Calculated properties

| crystal | space group | system | method | first inflection point of the O K-edge with a full core hole [eV] | full-core-hole first-peak position in O 1s XAS [eV] | O K-edge XANES first-peak cross section (full core hole) [Mb] | energy of the strongest O K-edge peak (full core hole) [eV] |
|---|---|---|---|---|---|---|---|
| K4(O2)Br2 | I4/mmm | element: O, hole: whole | r2SCAN, with a whole hole | 531.3 | 531.7 | 4.160 | 531.7 |
| BaBAsO5 | P3121 | element: O, hole: whole | r2SCAN, with a whole hole | 531.9 | 532.3 | 0.664 | 539.8 |
| RuO2F2 | Cmce | element: O, hole: whole | r2SCAN, with a whole hole | 528.7 | 529.1 | 3.165 | 529.1 |
| O3-sodium cobalt oxide | R-3m | element: O, hole: whole | r2SCAN, with a whole hole | 530.5 | 530.9 | 1.539 | 530.9 |
| (OF2)(PF5) | P-1 | element: O, hole: whole | r2SCAN, with a whole hole | 533.9 | 534.3 | 11.710 | 534.3 |
| Li5Cu(PO4)2 | Pm | element: O, hole: whole | r2SCAN, with a whole hole | 534.9 | 536.9 | 1.838 | 536.9 |